DFT results

[DFT-HSE06] interstitial O in a stack of orthorhombic Hf0.5Zr0.5O2 between W(001) electrodes with 6.0 more O per nm², 7.1 Å from the electrode's outer plane at interface 1, in the orthorhombic Hf0.5Zr0.5O2, 7.5×10¹³ per cm² (remark: one site in one model; the defect moves or rebonds away from this site): charge state q(EF = EF,electrode) = -2 e, Bader charge transfer from defect to electrode, in electrons gained by the electrode = -1.06, minimum bond length at the O atom (O–Zr bond) = 2.03 Å, net atomic charge of O from Bader analysis = -1.37 e
[LAK] H interstitial in a metal–insulator–metal stack of amorphous HfO2 with Pt(111) electrodes, 8.9 Å from the electrode's outer plane at interface 1, in the amorphous HfO2, 9.9×10¹³ per cm² (remark: one site in one model; run without spin): charge state q(EF = EF,electrode) = 1 e, Bader charge transfer from defect to electrode, in electrons gained by the electrode = 0.46, net atomic charge of H from Bader analysis = 0.58 e
[DFT-r2SCAN] V_O in the a-SiO2/Ru(0001) stack (two Ru(0001) electrodes, O excess of 1.1 nm⁻²), 8.0 Å from the electrode's outer plane at interface 2, in the amorphous SiO2, at a site bonded to 2 Si, 10.5×10¹³ per cm² (remark: one site in one model): charge state q(EF = EF,electrode) = 0.00 e, Bader charge transfer from defect to electrode, in electrons gained by the electrode = 0.00, shortest distance between Si atoms across the vacancy = 2.43 Å
[DFT-r2SCAN] V_O in the a-SiO2/W(110) stack (two W(110) electrodes, O excess of 1.8 nm⁻²), 7.5 Å from the electrode's outer plane at interface 1, in the amorphous SiO2, at a site bonded to 2 Si, 8.8×10¹³ per cm² (remark: one site in one model): charge state q(EF = EF,electrode) = 0.00 e, Bader charge transfer from defect to electrode, in electrons gained by the electrode = 0.15, shortest distance between Si atoms across the vacancy = 2.42 Å
[LAK] V_O defect in a stack of a-HfO2 sandwiched between Ru(0001) electrodes, 7.3 Å from the electrode's outer plane at interface 2, in the amorphous HfO2, at a site bonded to 4 Hf, 10.5×10¹³ per cm² (remark: one site in one model; includes another atom's leaving its site): charge state q(EF = EF,electrode) = 2 e, Bader charge transfer from defect to electrode, in electrons gained by the electrode = 0.81
[DFT-r2SCAN] La_Hf in the TiN(001)/m-HfO2(010)/TiN(001) stack, 10.6 Å from the electrode's outer plane at interface 1, in the monoclinic HfO2, at a site bonded to 7 O, 9.4×10¹³ per cm² (remark: one site in one model): charge state q(EF = EF,electrode) = -1 e, Bader charge transfer from defect to electrode, in electrons gained by the electrode = -0.42, net atomic charge of La from Bader analysis = 2.13 e, minimum bond length at the La atom (La–O bond) = 2.21 Å
[DFT-HSE06] O interstitial in a TaC(001)/monoclinic HfO2(001)/TaC(001) stack, 7.9 Å from the electrode's outer plane at interface 1, in the monoclinic HfO2, 7.5×10¹³ per cm² (remark: one site in one model; the defect moves or rebonds away from this site): charge state q(EF = EF,electrode) = -2 e, Bader charge transfer from defect to electrode, in electrons gained by the electrode = -0.83, minimum bond length at the O atom (O–Hf bond) = 2.03 Å, net atomic charge of O from Bader analysis = -1.35 e
[DFT-r2SCAN] W(110)/monoclinic HfO2(010)/W(110) heterostructure with 5.6 added O atoms per nm² and Al replacing one Hf atom, 10.6 Å from the electrode's outer plane at interface 2, in the monoclinic HfO2, at a site bonded to 7 O, 9.4×10¹³ per cm² (remark: one site in one model): charge state q(EF = EF,electrode) = -1 e, Bader charge transfer from defect to electrode, in electrons gained by the electrode = -0.37, net atomic charge of Al from Bader analysis = 2.60 e, minimum bond length at the Al atom (Al–O bond) = 1.85 Å
[DFT-HSE06] interstitial H in a stack of orthorhombic Hf0.5Zr0.5O2 between TiN(111) electrodes with 5.6 more O per nm², 5.6 Å from the electrode's outer plane at interface 1, in the orthorhombic Hf0.5Zr0.5O2, 6.3×10¹³ per cm² (remark: one site in one model; run without spin): charge state q(EF = EF,electrode) = -1 e, Bader charge transfer from defect to electrode, in electrons gained by the electrode = -0.44, minimum bond length at the H atom (H–Zr bond) = 1.98 Å, net atomic charge of H from Bader analysis = -0.53 e
[LAK] V_O in the a-SiO2/Mo(110) stack (two Mo(110) electrodes, O excess of 1.8 nm⁻²), 6.1 Å from the electrode's outer plane at interface 2, in the amorphous SiO2, at a site bonded to 2 Si, 8.9×10¹³ per cm² (remark: one site in one model): charge state q(EF = EF,electrode) = 0.00 e
[DFT-HSE06] F interstitial in a TiN(001)/monoclinic ZrO2(010)/TiN(001) stack containing 5.5 additional O per nm², 10.8 Å from the electrode's outer plane at interface 1, in the monoclinic ZrO2, 9.2×10¹³ per cm² (remark: one site in one model): charge state q(EF = EF,electrode) = -1 e, Bader charge transfer from defect to electrode, in electrons gained by the electrode = -0.37, minimum bond length at the F atom (F–Zr bond) = 2.17 Å, net atomic charge of F from Bader analysis = -0.81 e
[DFT-r2SCAN] Cl replacing O in the Ti3AlC(001)/m-HfO2(001)/Ti3AlC(001) MIM stack, 8.8 Å from the electrode's outer plane at interface 1, in the monoclinic HfO2, at a site bonded to 3 Hf, 7.5×10¹³ per cm² (remark: one site in one model): charge state q(EF = EF,electrode) = 1 e, Bader charge transfer from defect to electrode, in electrons gained by the electrode = 0.10, net atomic charge of Cl from Bader analysis = -0.69 e, minimum bond length at the Cl atom (Cl–Hf bond) = 2.41 Å
[LAK] V_O defect in a stack of a-SiO2 sandwiched between TiN(001) electrodes, with added O at an areal density of 1.7 nm⁻², 10.1 Å from the electrode's outer plane at interface 1, in the amorphous SiO2, at a site bonded to 2 Si, 8.6×10¹³ per cm² (remark: one site in one model): charge state q(EF = EF,electrode) = 0.00 e, Bader charge transfer from defect to electrode, in electrons gained by the electrode = 0.01
[DFT-r2SCAN] oxygen vacancy in an O-rich Mo(110)/m-HfO2(010)/Mo(110) stack (5.6 additional O per nm²), 9.8 Å from the electrode's outer plane at interface 1, in the monoclinic HfO2, at a site bonded to 3 Hf, 9.4×10¹³ per cm² (remark: one site in one model; another charge is nearly as low): charge state q(EF = EF,electrode) = 0.00 e, Bader charge transfer from defect to electrode, in electrons gained by the electrode = 0.01, shortest distance between Hf atoms across the vacancy = 3.28 Å
[DFT-r2SCAN] La_Al in the Ru(0001)/a-Al2O3/Ru(0001) stack, 8.9 Å from the electrode's outer plane at interface 2, in the amorphous Al2O3, at a site bonded to 4 O, 10.5×10¹³ per cm² (remark: one site in one model; the defect moves or rebonds away from this site): charge state q(EF = EF,electrode) = 0.00 e, Bader charge transfer from defect to electrode, in electrons gained by the electrode = 0.09, net atomic charge of La from Bader analysis = 2.20 e, minimum bond length at the La atom (La–O bond) = 2.27 Å
[DFT-HSE06] an O vacancy in a stack of amorphous Al2O3 between TaN(001) electrodes with 4.8 more O per nm², 5.7 Å from the electrode's outer plane at interface 2, in the amorphous Al2O3, at a site bonded to 3 Al, 8.0×10¹³ per cm² (remark: one site in one model): charge state q(EF = EF,electrode) = 0.00 e, shortest distance between Al atoms across the vacancy = 2.70 Å
[LAK] V_O in the a-Al2O3/Mo(110) stack (two Mo(110) electrodes, O excess of 6.2 nm⁻²), 9.6 Å from the electrode's outer plane at interface 2, in the amorphous Al2O3, at a site bonded to 3 Al, 8.9×10¹³ per cm² (remark: one site in one model): charge state q(EF = EF,electrode) = 0.00 e
[LAK] V_O defect in a stack of a-ZrO2 sandwiched between Pt(111) electrodes, 9.6 Å from the electrode's outer plane at interface 1, in the amorphous ZrO2, at a site bonded to 4 Zr, 9.9×10¹³ per cm² (remark: one site in one model; run without spin): charge state q(EF = EF,electrode) = 2 e, Bader charge transfer from defect to electrode, in electrons gained by the electrode = 0.80
[DFT-HSE06] H interstitial in a metal–insulator–metal stack of amorphous Al2O3 with W(110) electrodes, 8.7 Å from the electrode's outer plane at interface 1, in the amorphous Al2O3, 8.8×10¹³ per cm² (remark: one site in one model; another charge is nearly as low): charge state q(EF = EF,electrode) = 1 e, minimum bond length at the H atom (H–O bond) = 0.990 Å